Q: What does PBEsol on rescaled r2SCAN geometries give for interstitial C in vanadium nitride (V2N) in P-31m (CH4 and H2 partial pressures of 1 bar each, compound formation neglected) (remark: not checked against measurements; the lowest interstitial has a host atom off its site, which may take a high barrier to reach; in the undisturbed crystal it would dissolve less, bind to vacancies more strongly and perhaps move faster; beyond the dilute limit, so only a formal value)?
A: The log₁₀ ceq (dissolved C atoms per host atom, T = 400 °C) is -1.3 and the log₁₀ ceq (dissolved C atoms per host atom, T = 800 °C) is 1.3.